Calculated properties

When a neutral I vacancy (site 2 of 2) in RbAuI4O12 (space group C2) (36-atom cell) is calculated with DFT (r2SCAN), the average outward breathing displacement of the defect's nearest neighbours is -0.822 Å and the displacement d_max of the most displaced host atom is 2.017 Å.
When a scheelite strontium tungstate(101) slab (thickness t = 14.8 Å) is calculated with HISS, the VBM depth below vacuum is 7.6 eV.
We ran HSE06+D3(BJ) on ordered Sb2Se0.5S0.5Te2 (space group #6) and found that its average volume per atom is 28 Å³/atom.
When the neutral H interstitial in Ti2Pt2Pd (space group #127) (calculated in a cell of 30 atoms) is calculated with r²SCAN+SOC, the density of electronic states g(E) within roughly 0.4 eV on either side of the Fermi level is 0.627 states/eV per atom.
We ran DFT (r2SCAN) on HfZr2N (space group #71) and found that its density of electronic states g(E) within roughly 0.2 eV on either side of the Fermi level is 0.476 states/eV per atom and its mean carrier speed at the Fermi energy is 4.066 10⁵ m/s.
When a substitutional Pb impurity at the Ag site (14-fold site) in SrAg6Sn2 (space group #123) (substituted fraction x = 1/24) is calculated with GAM (remark: doubtful: it includes the strain energy of another functional's geometry), the substitution energy is 0.3 eV.
We ran rev-vdW-DF2 on Y3Co2Al9 (space group Immm) and found that its density of electronic states g(E) within roughly 0.4 eV on either side of the Fermi level is 0.433 states/eV per atom.
When a sheet of ordered GaTe0.5S0.5 (space group #164) (layer count 2) is calculated with r²SCAN+D3(BJ), the E_vac − E_CBM is 4.3 eV.
We ran OFR2 on A15 Ta3Au (space group #223) and found that its density of electronic states g(E) within roughly 0.4 eV on either side of the Fermi level is 1.118 states/eV per atom.
We ran DFT (r2SCAN) on a substitutional Co impurity at the Al site in AgCd2AlTe4 (space group #121) (substituted fraction x = 1/4) and found that its lattice parameter a is 6.425 Å, its unit-cell parameter c is 12.65 Å, its mean distance between the dopant and its 4 nearest neighbours is 2.572 Å and its relative change in volume per atom is -0.927 %.
When AgPS (space group Pnma) is calculated with hybrid DFT (HSE06), the calculated bandgap is 0.9 eV.
We ran hybrid DFT (HSE06) on a substitutional Re impurity at the Sb site (site 2 of 3) in SbTe (space group #164) (substituted fraction x = 1/18) and found that its calculated energy separation between the highest filled and lowest empty states is 0.000 eV.